NbSi2 (space group P6222, no. 180), added Mg atom, on a Si site, having kicked out the Si atom | DFT-r2SCAN | Mg site moment, m(Mg): 0 Bohr magnetons | relaxation volume: 22.8 Å³ | closest Mg-Si contact: 2.32 Å | closest Mg-Nb contact: 2.55 Å